Computed values

r²SCAN run on Cu2Al2TeSeS2 in P1 finished: formation energy from the elements = -0.8 eV atom⁻¹
r²SCAN run on Cr2Ir3Rh9Pd2 in Fmm2 finished: formation energy from the elements = -0.1 eV atom⁻¹
SevenNet-l3i5+D3(BJ) (machine-learned potential) run on In3GaSe3S in Pm, two-dimensional crystal, 1 layer thick finished: formation energy from the elements = -0.5 eV atom⁻¹
DFT-LDA run on KInGe2O6 in C2/c (remark: doubtful: it includes the strain energy of another functional's geometry) finished: formation energy from the elements = -2.0 eV atom⁻¹